Calculated properties

Task: estimate the CCSD(T)//ωB97X-D3(BJ) result for the gas-phase ion-pair formation e⁻ + AlMe2(OCH2CF3) → AlMe(OCH2CF3)⁺ (rearranged) + CH3⁻ + e⁻ (remark: not checked against measurements).
Answer: thermodynamic threshold energy at 0 K 9.60 eV

Q: What does CCSD(T)//ωB97X-D3(BJ) give for dissociative electron attachment to gas-phase TiCl4(CO) yielding Cl⁻ and TiCl3(CO) (remark: not checked against measurements; some of this molecule's thresholds have a large triples correction)?
A: The thermodynamic threshold energy at 0 K is -0.08 eV.

Q: What does r2SCAN-D4//ωB97X-D3(BJ) give for the gas-phase ion-pair formation e⁻ + Bi(NMe2) → Bi⁻ + NMe2⁺ (rearranged) + e⁻ (remark: not checked against measurements; a ground state's spin is unsure)?
A: The thermodynamic threshold energy at 0 K is 6.31 eV.

Task: estimate the PBE0-D3(BJ)//ωB97X-D3(BJ) result for the gas-phase dissociative ionization e⁻ + GeMe3(NiPr2) → GeMe3 + NiPr2⁺ (rearranged) + 2 e⁻ (remark: not checked against measurements).
Answer: thermodynamic threshold energy at 0 K 7.60 eV